| crystal | symmetry | case | method | result |
|---|---|---|---|---|
| Pt8Ge | I4/mmm | (100) surface | DFT (r2SCAN) | work function 5.3 eV |
| Hf2SnO6 | Pbcn | - | hybrid DFT (HSE06) | computed band gap 5.5 eV |